Computed values

r2SCAN+D4 predicts that Na2CdBr4 in Cmmm, orthorhombic has a mean electron mass of 0.39 m_e.
r2SCAN meta-GGA predicts that Cu3PSe4 in I-42m (remark: doubtful: the gap is so narrow that the bands may be inverted) has a mean electron mass of 0.35 m_e.
optB86b-vdW gives Mg3Cd2ZnSe6 in P3m1, trigonal a mean electron mass of 0.13 m_e.
DFT-LDA predicts that Ca4BiSe2I in I4/mmm has a mean electron mass of 0.26 m_e.
rVV10 predicts that MgAu2F8 in C2/m, monoclinic (remark: doubtful) has a mean electron mass of 1.18 m_e.
DFT-LDA gives Ba3As6N8O6 in P-3, trigonal a mean electron mass of 0.40 m_e.
HISS predicts that Mg3ZnSe3Te in Pm, monoclinic has a mean electron mass of 0.19 m_e.
r2SCAN meta-GGA predicts that BeHgZn2S4 in R3m, rhombohedral has a mean electron mass of 0.20 m_e.
DFT-LDA predicts that Cs2Na3LiSbAs in Pm, monoclinic has a mean electron mass of 0.12 m_e.
AM05 predicts that Ag2MgGeS2Se2 in Fmm2, orthorhombic has a mean electron mass of 0.11 m_e.
BEEF-vdW gives ZrHf2S2Se4 in C2/m, monoclinic (remark: doubtful) a mean electron mass of 0.51 m_e.
WC predicts that Zn2TiPbO6 in R3, rhombohedral has a mean electron mass of 0.36 m_e.
r2SCAN+rVV10 predicts that Hf2Ti2Se5S3 in P1, triclinic (remark: doubtful: the gap is so narrow that the bands may be inverted) has a mean electron mass of 0.62 m_e.
DFT (PBEsol) predicts that LiBC4As4 in P-43m has a mean electron mass of 5.28 m_e.
rVV10 predicts that ZnCdAl2Cl8 in P1, triclinic has a mean electron mass of 0.70 m_e.
r2SCAN meta-GGA predicts that CsNaSe in P-6m2 has a mean electron mass of 0.29 m_e.
DFT (PBEsol) gives Ga2Al4InP7 in Cm (remark: doubtful) a mean electron mass of 0.35 m_e.
r2SCAN meta-GGA gives CsK2AgO2 in I4/mmm a mean electron mass of 0.81 m_e.
TASK predicts that Au2HgGeS2Se2 in C2, monoclinic has a mean electron mass of 0.40 m_e.
HSE12 gives YLiSTe in R-3m, rhombohedral a mean electron mass of 1.05 m_e.
r2SCAN meta-GGA predicts that MgIn2Se2Te2 in C2, monoclinic has a mean electron mass of 0.19 m_e.
HISS gives In2BiSbS4 in P2/m, monoclinic (remark: doubtful: the gap is so narrow that the bands may be inverted) a mean electron mass of 0.11 m_e.
DFT (PBEsol) predicts that Na3As in Pm-3m, cubic (remark: doubtful: the gap is so narrow that the bands may be inverted) has a mean electron mass of 0.15 m_e.
r2SCAN+SOC predicts that TlGa2AlAs4 in I-42m, tetragonal has a mean electron mass of 0.04 m_e.
r2SCAN meta-GGA predicts that Ba2CaMgC4O12 in Pm, monoclinic has a mean electron mass of 1.62 m_e.
r2SCAN meta-GGA gives GaB3As2PSb in Cm, monoclinic (remark: doubtful: the gap is so narrow that the bands may be inverted) a mean electron mass of 1.26 m_e.
r2SCAN meta-GGA gives K2SeO3 in P-3m1, trigonal a mean electron mass of 1.29 m_e.
r2SCAN meta-GGA predicts that Sr2SbI in R-3m, rhombohedral has a mean electron mass of 0.40 m_e.
DFT (PBEsol) predicts that BaCu2SnS3Se in P1 has a mean electron mass of 0.22 m_e.
WC predicts that LiTaOsPb in F-43m, cubic has a mean electron mass of 0.47 m_e.
DFT-LDA predicts that Sc2AlGaN4 in R3m, rhombohedral has a mean electron mass of 0.36 m_e.
r2SCAN meta-GGA gives In2Ga2AlP5 in I-4m2 a mean electron mass of 0.21 m_e.